| crystal | symmetry | system | functional | remark | result |
|---|---|---|---|---|---|
| triclinic Hg3GeO4 | #1 | ε_biax = +1.5% in the (100) plane, all other strains zero | r²SCAN+D3(BJ) | - | energy relative to the unstrained cell 4.247 meV/atom; mean in-plane stress, positive in tension 2.859 GPa |
| rhombohedral Fe3AlN4 | #160 | under biaxial strain of +2.4% in the (0001) plane | GGA-PBEsol | doubtful | energy relative to the unstrained cell 13.85 meV/atom |
| LaYScAlO6 | R3 | +1.6% biaxial strain in the (0001) plane, other dimensions held | GGA-PBEsol | - | energy relative to the unstrained cell 7.849 meV/atom; mean in-plane stress, positive in tension 6.872 GPa |
| hcp Ni | - | under biaxial strain of -2% in the (10-10) plane | MEAM (force field) | - | energy relative to the unstrained cell 10.42 meV/atom; mean in-plane stress, positive in tension -7.873 GPa |
| FeIr6Cu | P4/mmm | -3.6% uniaxial strain along [110] | PET-OMat-S (machine-learned potential) | - | energy relative to the unstrained cell 24.64 meV/atom; uniaxial stress, positive in tension -17.12 GPa |
| Pb2Y2ZnW2O12 | R-3 | +1% biaxial strain in the (0001) plane, other dimensions held | SevenNet-l3i5 (machine-learned potential) | - | energy relative to the unstrained cell 2.431 meV/atom; mean in-plane stress, positive in tension 2.835 GPa |
| InBi2 | P6/mmm | -0.8% uniaxial strain along [1-100] | PET-OMAD-S (machine-learned potential) | - | energy relative to the unstrained cell 0.079 meV/atom; uniaxial stress, positive in tension -0.115 GPa |
| monoclinic In8AlGaP6Sb4 | #5 | shear strain of +3% between the [100] and [010] directions | GGA-PBEsol | - | energy relative to the unstrained cell 2.683 meV/atom; shear stress 1.036 GPa |
| α-cristobalite SiO2 | - | shear strain of +3% between the [001] and [110] directions | non-SCC DFTB (tight binding) | - | energy relative to the unstrained cell 2.694 meV/atom; shear stress 2.131 GPa |
| HfZr2PtAu2Al3 | Amm2 | -3% biaxial strain in the (001) plane | SevenNet-0 (machine-learned potential) | - | energy relative to the unstrained cell 8.738 meV/atom; mean in-plane stress, positive in tension -2.332 GPa |
| monoclinic MnPd4Pt | #12 | under biaxial strain of +3% in the (001) plane | CHGNet 0.3.0 (machine-learned potential) | - | energy relative to the unstrained cell 13.50 meV/atom; mean in-plane stress, positive in tension 4.429 GPa |
| ScAuAl | P-62c | -1.6% biaxial strain in the (10-10) plane | PET-OMat-S (machine-learned potential) | - | energy relative to the unstrained cell 4.819 meV/atom; mean in-plane stress, positive in tension -2.745 GPa |
| rhombohedral InGaN2 | #160 | shear strain of +1.2% between the [11-20] and [1-100] directions | SevenNet-0+D3(BJ) (machine-learned potential) | - | energy relative to the unstrained cell 0.431 meV/atom; shear stress 0.846 GPa |
| rhombohedral C3H12AlN | #160 | under biaxial strain of +3.6% in the (11-20) plane | PET-OMat-S+D3(BJ) (machine-learned potential) | - | energy relative to the unstrained cell 0.894 meV/atom; mean in-plane stress, positive in tension 0.321 GPa |
| tetragonal Y4Ag3Zn | #123 | under biaxial strain of -1% in the (001) plane | PET-MAD-S 1.6 (machine-learned potential) | - | energy relative to the unstrained cell 1.429 meV/atom; mean in-plane stress, positive in tension -0.971 GPa |
| triclinic C6H8B2O4 | #2 | ε_biax = +2.4% in the (010) plane, all other strains zero | rVV10 | - | energy relative to the unstrained cell 2.578 meV/atom; mean in-plane stress, positive in tension 1.779 GPa |
| monoclinic Ga2Al6N6AsP | #8 | ε = +3% along [100], all other strain components zero | MACE-MPA-0 (machine-learned potential) | - | energy relative to the unstrained cell 8.399 meV/atom; uniaxial stress, positive in tension 6.666 GPa |
| orthorhombic Pt5Ag3 | #38 | under biaxial strain of -0.5% in the (001) plane | PET-OMat-S (machine-learned potential) | - | energy relative to the unstrained cell 0.589 meV/atom; mean in-plane stress, positive in tension -1.169 GPa |
| monoclinic Ag2HgSiSe3Te | #8 | under biaxial strain of +1.5% in the (010) plane | PET-OMat-S (machine-learned potential) | - | energy relative to the unstrained cell 2.701 meV/atom; mean in-plane stress, positive in tension 0.997 GPa |
| monoclinic In3GaTeS3 | #6 | under biaxial strain of +0.5% in the (001) plane | r²SCAN | - | energy relative to the unstrained cell 0.132 meV/atom; mean in-plane stress, positive in tension 0.232 GPa |
| chalcopyrite CuGaSe2 | - | under biaxial strain of +0.8% in the (110) plane | SevenNet-0 (machine-learned potential) | - | energy relative to the unstrained cell 0.809 meV/atom; mean in-plane stress, positive in tension 0.717 GPa |
| monoclinic Ru4CoIr7 | #5 | uniaxial strain ε = -2.4% along [010] | CHGNet 0.3.0 (machine-learned potential) | - | energy relative to the unstrained cell 6.565 meV/atom; uniaxial stress, positive in tension -6.400 GPa |
| SbAs5S3Se6 | Cm | +3% uniaxial strain along [100], other dimensions held | PET-OMAD-S+D3(BJ) (machine-learned potential) | - | energy relative to the unstrained cell 5.737 meV/atom; uniaxial stress, positive in tension 2.839 GPa |
| Au2NiSn | R3m | +1.8% shear strain between [1-100] and [0001] | PET-MAD-S 1.6 (machine-learned potential) | - | energy relative to the unstrained cell 0.268 meV/atom; shear stress 0.238 GPa |
| rhombohedral Ga2NAs | #160 | ε_biax = +1.6% in the (0001) plane, all other strains zero | SevenNet-0 (machine-learned potential) | - | energy relative to the unstrained cell 4.544 meV/atom; mean in-plane stress, positive in tension 2.521 GPa |
| rhombohedral WRu4NiAl2 | #166 | under biaxial strain of -2.4% in the (10-10) plane | PET-OMAD-S (machine-learned potential) | - | energy relative to the unstrained cell 21.43 meV/atom; mean in-plane stress, positive in tension -11.10 GPa |
| monoclinic Ga6As3P2Sb | #8 | ε = +3% along [001], all other strain components zero | PET-MAD-S 1.6 (machine-learned potential) | - | energy relative to the unstrained cell 8.870 meV/atom; uniaxial stress, positive in tension 3.985 GPa |
| tetragonal Zr5TaGe4 | #83 | under biaxial strain of +1% in the (001) plane | PET-OMAD-S (machine-learned potential) | - | energy relative to the unstrained cell 2.470 meV/atom; mean in-plane stress, positive in tension 2.146 GPa |
| tetragonal CoNiIn12 | #139 | under biaxial strain of -1.5% in the (110) plane | r²SCAN | doubtful | energy relative to the unstrained cell 3.725 meV/atom |
| Rh7Al | Fm-3m | -0.75% biaxial strain in the (001) plane | PET-MAD-S 1.6 (machine-learned potential) | - | energy relative to the unstrained cell 1.863 meV/atom; mean in-plane stress, positive in tension -2.948 GPa |
| Ti2VPtN | P4/mmm | -0.5% biaxial strain in the (110) plane | PET-OMAD-S (machine-learned potential) | - | energy relative to the unstrained cell 0.787 meV/atom; mean in-plane stress, positive in tension -2.000 GPa |
| TaAs | I41md | +1.8% shear strain between [110] and [001] | HSE | - | energy relative to the unstrained cell 1.360 meV/atom; shear stress 1.510 GPa |